Simulation summary

Crystal, Case, Method, Remark, Fermi contact term for ⁶⁹Ga [MHz], Ga-69 dipolar hyperfine constant A_dip (A∥ = A_iso + 2A_dip) [MHz]
monoclinic Ga2O3, "C replacing O, charge -1, spin 1/2, on the O site with 3 Ga at a mean 1.87 Å, about Cs symmetry, nucleus: Ga with 1 C at 1.87 Å and 3 O at 1.87 to 1.91 Å, 1.87 Å from the atom with the most spin, mean of 2 alike", DD-PBE0 on HSE06 geometries, the isotropic part lacks core polarization, -188, 7.15